First-principles data

With GFN1-xTB (tight binding), we obtain for 6H-SiC in P63mc a compression modulus of 204 GPa. In the lab, it shows a bulk modulus of 222 GPa (6H, ceramic, representative of fully dense polycrystal).
Calculations on Hg2SiSe4 in I-42m, tetragonal with DFT (PBEsol) yield a compression modulus of 30 GPa.
With PET-OMat-S (machine-learned potential), we obtain for AuPd4 in R-3m, rhombohedral a compression modulus of 156 GPa.
With SevenNet-0 (machine-learned potential), we obtain for SrMg2Ti2O7 in P1, triclinic a compression modulus of 119 GPa.
Calculations on CdHgZnSe3 in P3m1, trigonal with Stillinger-Weber (force field) yield a compression modulus of 57 GPa.
With SevenNet-l3i5+D3(BJ) (machine-learned potential), we obtain for Zn3SiO2F6 in P-3m1 a compression modulus of 46 GPa.
With PET-OMat-S (machine-learned potential), we obtain for MgCo2AsP in Fmm2 (Fmm2 order) a compression modulus of 124 GPa.
Calculations on Sc2CoIn8 in P4/mmm with HSE06 hybrid DFT yield a compression modulus of 73 GPa.